First-principles data

## Sc₂₄Mg₈B₃₂F₃ [P3m1]
r2SCAN results
E_compound − E_competing phases: 29 meV atom⁻¹
E_coh: 5.53 eV atom⁻¹
density of states at the Fermi level: 0.47 per eV per atom

## beta-GaAlO₃
r2SCAN results
E_compound − E_competing phases: 2 meV atom⁻¹